DFT results

## a-InGaZnO₄, Zn atom (bonded to 4 O; 2.67 Å from the defect) at interstitial H (charge -1; as a hydroxyl; nearest metals Zn at 2.6 Å, Zn at 2.7 Å, In at 2.7 Å, In at 2.9 Å and Zn at 3.4 Å)
HSE06 on r2SCAN geometries results
remark: such values missed their lab check; a learned potential made the glass; it may ionize in a larger cell; metals trap two of the electrons, and in HSE06 such forms are almost never as stable as charge +1
electric quadrupole interaction constant C_Q(⁶⁷Zn): -18.8 MHz